Calculated properties

Crystal; Space group; System; Theory; Remark; Result; observed
CaMnNiP2; I-4m2; -; DFT-PBEsol; without LO-TO splitting; highest zone-center phonon 398 cm⁻¹; -
LaZnAs₂; -; film, in (100) orientation,, around 8 Å in thickness, indices relative to the ordered structure's axes, outermost Zn exchanged for Ag; DFT-PBEsol; -; density of states within about 0.2 eV of the Fermi level 0.507 states/eV per atom; -
Sb₂Se₃; P2₁/m, monoclinic; As incorporated on the Se sublattice (site 3 of 3), sublattice concentration 1/24; SevenNet-l3i5 (machine-learned potential); doubtful: it relaxed to a cell whose proportions differ from the given one's by over 8%; substitution energy 0.85 eV; -
Zr₄SiC₂; Cmcm, orthorhombic; Cl incorporated on the C sublattice, sublattice concentration 1/8; DFT-HSE06; -; density of states within about 0.4 eV of the Fermi level 0.333 states/eV per atom; -
WPd₆Zn; P4/mmm, tetragonal; neutral Pd-on-W antisite, pure-element reservoirs, 32-atom supercell; DFT-HSE06; doubtful: it includes the strain energy of another functional's geometry; formation energy -0.13 eV; -
PbB₂ZrO₆; R3̄, rhombohedral; neutral O-site vacancy, pure-element reservoirs, 30-atom supercell; DFT-HSE06; -; formation energy 6.22 eV; -
HfNi2Ru4Zn; Amm2; -; r2SCAN+rVV10; -; volume 13.5 Å³ per atom; -
1T-ZrTe₂; P3̄m1, trigonal; -; optB86b-vdW; -; density of states within about 0.4 eV of the Fermi level 0.340 states/eV per atom; -
A15 Ta₃Sn; -; W incorporated on the Sn sublattice, sublattice concentration 1/8; GAM; doubtful: it includes the strain energy of another functional's geometry; substitution energy 0.24 eV; -
TaNbN; P-3m1; W substituting for Nb, 1 in 8; DFT-HSE06; -; density of states within about 0.4 eV of the Fermi level 0.345 states/eV per atom; -
W₂MoVSe₈; Pmm2, orthorhombic; Sb incorporated on the W sublattice (site 2 of 2), sublattice concentration 1/4; DFT (LDA); doubtful: it includes the strain energy of another functional's geometry; substitution energy 4.53 eV; -
Ba₂CaRuFe₂O₉; P3̄m1, trigonal; -; OFR2; -; magnetic moment 0.69 μB per atom; -
Ru₃Pt₅; P4/mmm, tetragonal; -; rev-vdW-DF2; -; density of states within about 0.4 eV of the Fermi level 1.295 states/eV per atom; -
Cd₂Mn₃O₈; C2/m, monoclinic; S incorporated on the O sublattice (site 1 of 3), sublattice concentration 1/16; DFT-HSE06; not the ground state; "computed widest gap near the Fermi level 2.562 eV; computed gap between filled and empty levels 2.562 eV; net spin moment of the cell 18 μB; largest spin moment on one atom 2.852 μB"; -
Zr₂RuZn₃; R3̄m, rhombohedral; neutral Zn-site vacancy, pure-element reservoirs, 24-atom supercell; r2SCAN+SOC; -; formation energy 2.13 eV; -
PdSeI₂; P1̄, triclinic; (100) facet, 12.3 Å thick; DFT (LDA); doubtful: it includes the strain energy of another functional's geometry; surface energy 0.46 J/m²; -
ordered Sn₀.₅Ge₀.₅O₂; Pmmm, orthorhombic; (001) facet, 9.8 Å thick; DFT-HSE06; -; electron affinity 5.21 eV; -
Ti₂Co₃Ir₃; R3̄m, rhombohedral; -; LDA (VWN); -; density of states within about 0.4 eV of the Fermi level 1.152 states/eV per atom; -
Fe₂Si; P3̄m1, trigonal; -; DFT-PBEsol; -; "density of states within about 0.4 eV of the Fermi level 0.674 states/eV per atom; spin polarisation near the Fermi level 22.91 %; largest spin moment on one atom 2.551 μB"; -
SiS; C2/m, monoclinic; -; r2SCAN+rVV10; -; "lattice constant a 4.596 Å; lattice constant b 11.75 Å; lattice constant c 3.948 Å; density 2.098 g/cm³; mean distance to the nearest neighbour 2.160 Å; mean distance from S to its 2 nearest neighbours 2.160 Å"; SiS (phase not stated): density = 1.853 g/cm³ (288 K)
Ca₃YAu₄; Im3̄m, cubic; -; DFT-r2SCAN; -; lattice constant a 7.182 Å; -
CaFeTeO₆; P312, trigonal; -; LAK; -; largest spin moment on one atom 1.872 μB; -
BiSeO3Cl; P212121; -; SOGGA11-X; -; "computed widest gap near the Fermi level 6.639 eV; computed gap between filled and empty levels 6.639 eV"; -
SnGeSi₁₀; Pmm2, orthorhombic; Al incorporated on the Si sublattice (site 7 of 10), sublattice concentration 1/20; GFN1-xTB (tight binding); -; computed gap between filled and empty levels 0.000 eV; -
ordered MgS₀.₂Te₀.₈; I4̄m2, tetragonal; -; DFT-r2SCAN; -; hole mass (harmonic mean over directions) 0.530 m_e; -
Ge₅SeS₅; P1, triclinic; -; DFT-r2SCAN; -; density of states within about 0.4 eV of the Fermi level 0.319 states/eV per atom; -
ordered Ga₀.₇₅In₀.₂₅As₀.₈₇₅Sb₀.₁₂₅; Cm, monoclinic; -; DFT-r2SCAN; -; volume 24.8 Å³ per atom; -
Ca₂CuAgTe₂F₂; P4̄m2, tetragonal; -; DFT-HSE06; -; computed band gap 2.42 eV; -
Mg₂PbCu₂In₂; C2/m, monoclinic; -; DFT-PBEsol; -; computed band gap 0.00 eV; -
PuWC₂; Pnma, orthorhombic; neutral Pu-site vacancy, simulation box of 32 atoms; PBEsol+SOC; -; "density of states within about 0.4 eV of the Fermi level 1.048 states/eV per atom; net spin moment of the cell 3.399 μB; largest spin moment on one atom 3.224 μB; largest orbital moment on one atom, in size 1.982 μB"; -
RuRhAl₁₂; Amm2, orthorhombic; neutral Al-site vacancy (next to 9 Al, 1 Rh and 1 Ru), simulation box of 28 atoms; DFT-r2SCAN; -; density of states within about 0.4 eV of the Fermi level 0.273 states/eV per atom; -
Na₂YScSe₄; P2/m, monoclinic; S incorporated on the Se sublattice (next to 3 Na, 2 Sc and 1 Y), 4.17% S-doped; r2SCAN+D3(BJ); -; "computed widest gap near the Fermi level 1.841 eV; computed gap between filled and empty levels 1.841 eV"; -